DFT results

orthorhombic VO(SO$_4$) by r²SCAN+rVV10 => shear modulus 47 GPa, Young's modulus 114 GPa
CsNiAsO$_4$ [R$\bar{3}$] by r²SCAN+U => theoretical least direct gap 3.77 eV
SmPdSb$_2$(001) surface [P4/nmm] by DFT-r2SCAN => work function 4.67 eV
AgZn$_2$InS$_4$ [I$\bar{4}$2m] by phonons at Γ and the response to a field (r²SCAN) => static permittivity, as AMSET was given it 9.2, polar phonon's effective energy 38 meV
CaZn$_2$P$_2$ [P$\bar{3}$m1] by derived from AMSET without the carriers' screening of phonons (r²SCAN's bands fitted to HSE06's, with spin-orbit coupling), and from the phonons' Boltzmann equation (r²SCAN) => peak figure of merit with electrons at 600 K for the lattice scaled from 300 K 0.404
Bi$_2$TeS$_2$ [R$\bar{3}$m], temperature: 600, bands: hse06, carriers: electrons, doping: 19 by AMSET without the carriers' screening of phonons (r²SCAN's bands fitted to HSE06's, without spin-orbit coupling) => share of polar phonons in the pure crystal's scattering of electrons at 600 K 89 %, rate at which polar phonons scatter electrons in the pure crystal at 600 K 115.0 per ps, conductivity with 10¹⁹ electrons per cm³ at 600 K by AMSET 88 S/cm, Seebeck coefficient with 10¹⁹ electrons per cm³ at 600 K by AMSET -362 μV/K
rhombohedral perovskite BiAlO$_3$ by AMSET without the carriers' screening of phonons (r²SCAN's bands fitted to HSE06's, with spin-orbit coupling) => share of polar phonons in the pure crystal's scattering of holes at 600 K 85 %, ratio of the best axis's peak power factor with holes at 600 K by AMSET to the worst axis's at that doping 1.2, peak power factor with holes at 600 K by AMSET along the best axis 5.3 μW/(cm K²), conductivity with 10¹⁹ holes per cm³ at 600 K by AMSET 2 S/cm, mobility with 10¹⁹ holes per cm³ at 600 K by AMSET 1 cm²/(V s)
Ti2Nb3Mo4 [P-3m1] by DFT-r2SCAN => theoretical band gap 0.00 eV